r²SCAN+rVV10 run on Nb2O7Sn2 (C2/c), (31-1) surface plane finished: surface energy = 0.76 J/m²
r2SCAN run on Ti2AuO (P63/mmc), (10-12) surface finished: surface energy = 1.42 J/m²
r2SCAN run on Au2B2LuNaPt6 (P6/mmm), (10-10) surface plane finished: surface energy = 1.44 J/m²
r2SCAN run on O48SeTe11W4 (P-1), (1-10) surface plane finished: surface energy = 1.11 J/m²
r2SCAN run on LiMo16O56TcZn6 (P1), (010) surface plane finished: surface energy = 0.19 J/m²
r2SCAN run on In3N13P6 (R3m), (11-20) surface plane finished: surface energy = 2.21 J/m²
r2SCAN run on Ca2Ga2LaO8Y (Pmc21), (001) surface plane finished: surface energy = 1.15 J/m²
r2SCAN run on BaSe3Si (Pnma), (001) surface plane finished: surface energy = 0.29 J/m²
r²SCAN+rVV10 run on BeGa2Se4 (I-4), (101) surface plane (remark: may be polar) finished: surface energy = 0.64 J/m²
r2SCAN run on BO6Rh3 (Pnma), (111) surface plane (remark: may be polar) finished: surface energy = 1.60 J/m²
r²SCAN+rVV10 run on Be4Se5Zn (P21), (101) surface plane finished: surface energy = 0.72 J/m²
r²SCAN+rVV10 run on CuIn3Na4S12Sc2Zr (C2/m), (223) surface plane finished: surface energy = 0.53 J/m²
r2SCAN run on CaGe2Rh3 (Imma), (121) surface plane finished: surface energy = 1.57 J/m²
r2SCAN run on CoMn3Ti2V2 (R-3m), (01-15) surface plane finished: surface energy = 2.30 J/m²
r2SCAN run on In17Li3N18 (Pm), (001) surface plane finished: surface energy = 0.76 J/m²
LDA run on Cu2Mg3 (P4132), (210) surface plane finished: surface energy = 1.08 J/m²